Q: What does r2SCAN+rVV10 with HSE06 band edges give for Br on the Se site (BrSe) in wurtzite MgSe [P63mc] (under the most favorable growth conditions for the defect)?
A: The defect formation energy at the valence band maximum (q = +1) is -2.06 eV, the defect formation energy at the valence band maximum (q = 0) is 1.55 eV and the defect formation energy at the valence band maximum (q = -1) is 5.90 eV.